DFT results

Ru2Al3 (#139), randomly placed Ru atoms on Al sites, 12.0 per 100 lattice sites, i.e. 20% of the Al sublattice, ferromagnetic initialization, static lattice, directionally averaged by r2SCAN + Kubo-Greenwood on PBEsol geometries (remark: some moments ended antiparallel, which may not be the lowest order; a cell changed shape, which a film might not allow; this functional tends to overestimate metals' moments) => residual resistivity ρ_↑ of the spin channel parallel to the initial magnetic moments 570 μΩ cm, spin-down residual resistivity (spin antiparallel to the initial moments) 560 μΩ cm
Co (#194), randomly placed interstitial B atoms, 12.0 per 100 host sites, ferromagnetic initial configuration, static lattice, directionally averaged by LDA + Kubo-Greenwood on PBEsol geometries (remark: not checked against measurements; functionals differ widely on it; from only two cells; many defects may have changed form on relaxing; a cell changed shape, which a film might not allow) => residual resistivity ρ_↑ of the spin channel parallel to the initial magnetic moments 59 μΩ cm, spin-down residual resistivity (spin antiparallel to the initial moments) 180 μΩ cm